Calculated properties

crystal & case & theory & shortest Sn-Mo distance from the solute [Å] & Bader charge of the Sn solute [e] & Voronoi volume of the Sn solute [Å³] \\
\hline
Sn at the Σ5 (001) twist grain boundary in bcc Mo & most stable site, one solute atom per 0.99 nm² & r2SCAN meta-GGA & 2.75 & -0.18 & 18.3 \\